First-principles data

When the (11-20) face of wurtzite MgTe (film thickness 13.8 Å) is calculated with r2SCAN+D4, the electron affinity χ is 2.88 eV.
When the (11-20) surface of In3Al2As5 in R3m (8.4 Å film) is calculated with HSE03, the electron affinity χ is 3.76 eV.
When the (010) face of Br1 In1 in Cmcm (film thickness 12.1 Å) is calculated with DFT-HSE06, the electron affinity χ is 2.88 eV.
We ran DFT-PBE on the (010) face of In1 N6 Sc5 in Cmmm (film thickness 20.5 Å) and found that its electron affinity χ is 3.57 eV.
We ran MS2 on the (11-20) surface of CdHgSSe in R3m (8.5 Å film) and found that its electron affinity χ is 4.52 eV.
When a 2D slab of ordered Hf0.5Ti0.5S2 in P2/m (1L) is calculated with DFT-HSE06, the electron affinity χ is 5.39 eV.
We ran DFT-PBEsol on the (10-10) face of α-NaS (film thickness 11.1 Å) and found that its electron affinity χ is 3.56 eV.
When a 2D slab of Bi1 S3 Sb3 Te3 is calculated with DFT-r2SCAN (remark: doubtful), the electron affinity χ is 4.62 eV.
We ran r2SCAN+rVV10 on a sheet of α-PbO in P4/nmm (2 layers) and found that its electron affinity χ is 2.17 eV.
When the (001) face of Pd1 Pt1 Se4 in P21/c (film thickness 11.8 Å) is calculated with HSE06@PBE, the electron affinity χ is 4.43 eV.
When a 2D slab of Cd1 Mo1 O6 Te1 in P-421m (1L) is calculated with DFT (LDA), the electron affinity χ is 5.13 eV.
When the (010) face of ordered Ga0.75Al0.25P0.75As0.25 in Cm (film thickness 5.9 Å) is calculated with HSE06@PBE, the electron affinity χ is 4.71 eV.
We ran PBE0@PBE on the (11-20) face of Cs1 F1 La1 N1 in R3m (film thickness 7.7 Å) and found that its electron affinity χ is 0.77 eV.
Measurements on SiO2 (amorphous) find an electron affinity of 0.9 eV (300 K, approximate). We ran rev-vdW-DF2 on the (110) surface of SiO2 in C2221 (4.3 Å film) and found that its electron affinity χ is 3.03 eV.
We ran DFT-PBE on the (010) face of Ga2 In1 P3 in Imm2 (film thickness 11.8 Å) and found that its electron affinity χ is 4.30 eV.
We ran B3LYP on the (010) face of ordered Hf0.25Zr0.75O2 in Immm (film thickness 10.4 Å) and found that its electron affinity χ is 3.78 eV.
Measurements on Cl1 K1 (Fm-3m) find an electron affinity of 0.413 eV. We ran DFT-PBEsol on the (001) face of Cl1 K1 (film thickness 12.4 Å) and found that its electron affinity χ is 1.22 eV.
When a sheet of InS is calculated with DFT (LDA), the electron affinity χ is 4.79 eV.
When the (010) surface of Ge2STe in Cm (8.0 Å film) is calculated with DFT-PBEsol, the electron affinity χ is 4.11 eV.
We ran DFT-PBE on the (11-20) surface of SnGe2S3 in P3m1 (3.8 Å film) and found that its electron affinity χ is 3.72 eV.
We ran DFT-HSE06 on the (110) surface of CdO in F-43m (10.8 Å film) and found that its electron affinity χ is 5.12 eV.
Experimentally, the (110) surface of Ga1 P1 (F-43m) has an electron affinity of 3.45 eV (single crystal, (110) face, cleaved surface, approximate preliminary value, photoemission). We ran HSE06@PBE on the (110) face of Ga1 P1 (film thickness 7.8 Å) and found that its electron affinity χ is 3.86 eV.
We ran DFT-PBEsol on the (010) surface of Y2Sc3N5 in Immm (4.6 Å film) and found that its electron affinity χ is 2.66 eV.
We ran DFT-PBEsol on the (0001) face of ordered Si0.5Sn0.5 in R-3m (hydrogen-terminated film, 13.7 Å thick) and found that its electron affinity χ is 3.96 eV.
We ran DFT-r2SCAN on the (001) surface of ZrS2 in P21/c (6.2 Å film) and found that its electron affinity χ is 5.19 eV.
When a sheet of 1T-HfSe2 in P-3m1 (3 layers) is calculated with HSE06@PBE, the electron affinity χ is 4.66 eV.
When the (0001) surface of InGaO3 in R-3 (9.5 Å film) is calculated with WC, the electron affinity χ is 4.64 eV.
In the lab, SbNa3 (hexagonal, P63/mmc) shows an electron affinity of 2.5 eV (n-type photocathode). We ran DFT-PBE on the (110) face of cubic SbNa3 (film thickness 5.3 Å) and found that its electron affinity χ is 2.71 eV.
We ran PBE0@PBE on the (110) face of antifluorite Rb2Se in Fm-3m (film thickness 17.2 Å) and found that its electron affinity χ is 1.32 eV.
We ran HSE06@PBE on the (100) face of Hg1 K2 O2 in I4/mmm (film thickness 5.8 Å) and found that its electron affinity χ is 2.41 eV.
We ran HSE06@PBE on the (11-20) face of Al1 As3 Ga1 In1 in P3m1 (film thickness 8.1 Å) and found that its electron affinity χ is 3.77 eV.
When a 2D slab of ordered W0.5Mo0.5Te2 in C2/m (1L) is calculated with rev-vdW-DF2, the electron affinity χ is 3.89 eV.